Simulation summary

Cu at an interstitial site paired with Ga substituting for Si (Cu_i–Ga_Si) in α-quartz SiO2 (charge +1, spin 1/2, about C1 symmetry, nucleus: O with 1 Si at 1.64 Å, 1 Ga at 1.90 Å and 1 Cu at 1.97 Å, 1.97 Å from the atom with the most spin) was studied in DFT-HSE06, where its oxygen-17 hyperfine interaction tensor eigenvalue closest to zero equals -33.5 MHz, its principal component of A(¹⁷O) with the second-largest magnitude equals -33.6 MHz, its ¹⁷O principal hyperfine coupling constant (largest in magnitude) equals -75.4 MHz and its core-polarization contribution to the ¹⁷O isotropic hyperfine coupling constant equals 10.4 MHz.

Hf-substituted ZnO in the rocksalt structure (cation-site occupancy: 2.08% Hf, 2.08% compensating vacancies) (stress-free, one quasi-random Zn46HfO48 cell) was studied in DFT (LDA) (remark: not checked against measurements), where its cell length a equals 4.221 Å.